DFT (r2SCAN) predicts that an O atom (bonded to 4 Zn at 1.93 to 2.04 Å) in a-In-Zn-O (cation ratio In:Zn = 1:5) (defect-free, melt-quenched sample 1) (remark: such values missed their lab check; a learned potential made the glass) has a ¹⁷O quadrupole coupling constant (C_Q) of 3.01 MHz and an electric field gradient asymmetry parameter of 0.46.

LAK on r2SCAN geometries predicts that an O atom (bonded to 3 In and 1 Zn; to 2 In and 1 Zn without the defect; 3.38 Å from the defect) at interstitial H (charge +1; as a hydroxyl; nearest metals In at 2.6 Å, Zn at 2.6 Å, In at 2.7 Å, In at 3.1 Å and In at 3.2 Å) in a-In-Zn-O (cation ratio In:Zn = 2:1) (remark: such values missed their lab check; a learned potential made the glass; includes a lasting rearrangement of the glass) has a ¹⁷O quadrupole coupling constant (C_Q) of -3.00 MHz.